DFT results

Sn3GeS2Se6 (P3m1, No. 156), +1.6% (0001) biaxial strain by MACE-MPA-0+D3(BJ) (machine-learned potential) (remark: without LO-TO splitting) → highest zone-center phonon 299 cm⁻¹
VInO2 (R-3m) by DFT-r2SCAN → lowest optical phonon at the zone centre (negative if imaginary) 62.16 cm⁻¹